Computed values

Rb2 Sb1 Te4 Y1 (P2/m), at the lattice parameters of K2YSbTe4 by r²SCAN -> mean nearest-neighbour distance 3.198 angstrom, average of the 6 shortest interatomic distances from the Rb site 3.557 angstrom
Mn2FeAl (P4/mmm) by LDA -> DOS within ~0.4 eV of EF 1.156 states/eV per atom, spin polarization around the Fermi energy -0.11 %, highest spin magnetic moment among all atomic sites 1.726 μB
F5 In1 Zr1 (Imm2) by PBEsol -> low-frequency dielectric constant 12.7
Ru7 Ti1 (Fm-3m) by r²SCAN -> crystallographic density Dx 11.40 g/cm3, mean nearest-neighbour distance 2.689 angstrom, length of lattice vector a 7.605 angstrom, average of the 12 shortest interatomic distances from the Ru site 2.689 angstrom
Cr2 V1 (I4/mmm) by PBEsol -> DOS within ~0.2 eV of EF 0.495 states/eV per atom, ⟨vF⟩ 5.653 10⁵ m/s
Cd2 S3 Sr1 (Immm) by SOGGA11 -> lowest optical phonon frequency at Γ (imaginary shown as negative) 51.55 cm-1
Hf2 Pb3 Zr1 (Cmmm) by HSE06 -> enthalpy of formation -0.10 eV atom⁻¹
BaAuIn3 (I4mm), +1% biaxial strain in the (110) plane by HSE06 -> lowest optical phonon frequency at Γ (imaginary shown as negative) 47.43 cm-1
Bi1 O1 S1 (I4/mmm) by HSE06 -> calculated lowest direct bandgap 1.738 eV, direction-averaged hole mass mh (harmonic mean) 0.340 m₀
Ga2 In1 Pd3 Rh3 Zn3 (Cmm2) by optPBE-vdW -> enthalpy of formation -0.50 eV atom⁻¹
Ag1 Br12 Ta2 (P-1) by r²SCAN+D3(BJ) -> lowest optical phonon frequency at Γ (imaginary shown as negative) 28.82 cm-1
Al1 In1 N2 (Pmn2_1), uniaxial strain ε = +1.6% along [010] by LDA -> calculated VBM–CBM gap 1.11 eV; vs measured: Al0.5In0.5N (alloy, wurtzite, P63mc): optical gap = 2.56 eV (film, sputtered on sapphire, degenerate n-type 10^20-10^21 cm-3, Burstein-Moss shifted)
Co1 Cu4 La2 Ni5 (Cmmm) by r²SCAN -> spin polarization around the Fermi energy -20.66 %, highest spin magnetic moment among all atomic sites 1.787 μB, energy of mixing ΔE_mix (reference states: LaNi3Cu2 and LaCo3Cu2, both in space group P6/mmm) 7.340 meV atom⁻¹
KMgSbCl6 (P312) by LDA -> calculated lowest direct bandgap 3.373 eV
AlB2N3 (I-4m2) by PBEsol on HSE06 bands with spin–orbit coupling -> hole drift mobility μp (⊥ c, T = 300 K) 93.71 cm2/V·s, μh (∥ c, 300 K) 73.66 cm2/V·s, μp (∥ strained plane, avg., 300 K) 83.68 cm2/V·s, μh (300 K, perpendicular to the strained plane) 93.71 cm2/V·s
Cr2S3Se (P3m1), at 4 GPa by rVV10 (remark: without LO-TO splitting) -> highest optical phonon frequency at Γ 485 cm-1